Formula  System  Method  Remark  Result
bare Cu(111)  reaction [C4H9S]* + HfCp2Cl2 → Cl* + [C4H9S]Hf(C5H5)2Cl (HfCp2Cl2 = dichlorobis(cyclopentadienyl)hafnium) at a full inhibitor layer of butanethiol (bound by BuSH → C4H9S* + ½ H2; 6.1 per nm²), 1.48 nm² cell  rev-vdW-DF2//r²SCAN+rVV10  not checked against measurements; a structure isn't fully relaxed; an inhibitor lifts off the surface, over an unknown barrier; from a constrained structure, not a true saddle; its electronic state is in doubt  transition-state energy relative to the separated reactants 2.45 eV; ETS − EIS, with the adsorbed state as initial state (IS) 2.88 eV
a-HfO2 slab with 6.7 surface OH per nm²  reaction O-H* + HfCp(NMe2)3 → O-Hf(C5H5)(NMe2)2* + HNMe2 (HfCp(NMe2)3 = (cyclopentadienyl)tris(dimethylamido)hafnium) at a full inhibitor layer of butanoic acid (bound by nPrCOOH + OH* → C4H7O2* + H2O; 5.0 per nm²), less one molecule per cell,, 1.19 nm² cell  optB88-vdW//r²SCAN+rVV10  not checked against measurements; a surface atom is drawn up, over an unknown barrier; an unconfirmed saddle; one patch of a glass that a learned potential made  transition-state energy relative to the separated reactants 0.61 eV; ETS − EIS, with the adsorbed state as initial state (IS) 1.87 eV; transition-state energy difference between the inhibited and uninhibited surfaces (inhibited − uninhibited, each at its best site) 2.35 eV